{"formula": "amorphous InGaZnO4 generated with a cooling rate of 270 K/ps", "case": "In atom (bonded to 5 O; 3.23 Å from the defect) at an O vacancy holding two H (charge 0; as two H on metals; the missing O was bonded to 2 In and 2 Ga; nearest metals Ga at 1.8 Å, In at 2.1 Å, Ga at 2.4 Å, In at 2.5 Å and In at 3.6 Å)", "xc": "HSE06 on r2SCAN geometries", "remark": "such values missed their lab check, which had only other elements; a learned potential made the glass; the sign means little, as η is near 1", "¹¹⁵In nuclear quadrupole coupling constant (C_Q) [MHz]": -251}